crystal, space group, case, functional, density of states within about 0.4 eV of the Fermi energy [states/eV per atom]
Ca3Ga4Al2, No. 12, "neutral Al antisite on the Ca site (13-fold site), 27-atom supercell", DFT-r2SCAN, 0.365